First-principles data

Formula	Space group	Theory	Result	measured
rhombohedral magnesium silicon nitride	R3m	PBE	mass density 3.002 g/cm3; mean NN distance 1.798 Å; cell parameter a 3.103 Å; c-axis lattice parameter 16.00 Å; mean first-shell distance ⟨R⟩ for the Si site 1.651 Å	MgSiN2 (Pna21): density 3.12 g/cm³ (X-ray density, X-ray powder diffraction)
monoclinic RbNaH2O2	Pm	PBEsol	conduction-band effective mass 0.49 m_e	-